Simulation summary

PET-OMAD-S+D3(BJ) (machine-learned potential) gives the (11-20) surface of delafossite ScCuO2 (R-3m) (4.8 Å film) a surface formation energy of 1.58 J/m².
r²SCAN gives Mn(Ir) in EuIrAl₄Si₂ (#123) (site fraction 1/4) a ΔE_sub of 3.24 eV.
HSE06 gives V(H)⁰ in SrH₄O₂I₂ (#12) (27-atom supercell) an average outward breathing displacement of the defect's nearest neighbours of -0.553 Å and a largest atomic shift in the host crystal of 0.658 Å.
HSE06 gives V(Hf)⁰ in Hf₃Zr₃PdSb₂ (#157) (27-atom supercell) an electronic density of states near the Fermi level (within about 0.4 eV) of 0.557 states/eV per atom.
LDA predicts that a (010) slab of PuOsB₄ (#65) (9.4 Å thick) (remark: not the ground state) has a total magnetic moment per atom of 0.69 μB/atom.
PBEsol+DMFT gives Hf₅Pd (#10) a largest local d moment surviving at long times in the paramagnet of 0.027 Bohr magnetons, a maximum instantaneous local moment of a d shell of 0.830 Bohr magnetons and a m*/m_band of 1.004.
GGA-PBEsol predicts that CoCu₃Ni (#8) has a bulk elastic modulus of 190 GPa.
GGA-PBEsol gives RuPdGa₂ (#65) an electronic density of states near the Fermi level (within about 0.4 eV) of 0.293 states/eV per atom.
HSE06 gives a (001) slab of MnSbSe₂Br (#62) (12.7 Å thick) (remark: not the ground state) a maximum spin magnetic moment on a single atom of 4.632 Bohr magnetons.
HISS gives a (100) slab of Mg₂Sn₂GeO₈ (#12) (5.0 Å thick) a conduction band minimum below the vacuum level of 3.37 eV.
SG4 gives CuAg₃Mo₂Te₈ (#22) (remark: doubtful: it includes the strain energy of another functional's geometry) a formation enthalpy of 0.04 eV atom⁻¹.
MACE-MPA-0 (machine-learned potential) gives Pd₄Pt₄SiGe₃ (#107) a formation enthalpy of -0.49 eV atom⁻¹.